DFT results

r2SCAN+rVV10 predicts that Li2CrCl6 in P-31m has a net magnetization of 0.22 μB per atom.